{"formula": "orthorhombic HgMg3S2Se2", "sg": "Pmm2, no. 25", "xc": "HSEsol+SOC", "CBM effective mass [m_e]": 0.21}